DFT results

Formula, Space group, Case, Method, Result
ordered In0.5Ga0.5S, "P-6m2, no. 187", "Cd replacing In, 1 in 8", PBE0, computed widest gap in the density of states around E_F 1.508 eV; computed E_gap (HOMO-LUMO) 0.000 eV
ordered HgS0.5Se0.5, "P3m1, no. 156", "neutral Se-site vacancy, under -0.75% of biaxial strain in the (0001) plane, 36-atom cell, from the pure elements", DFT (PBE), energy of formation 1.86 eV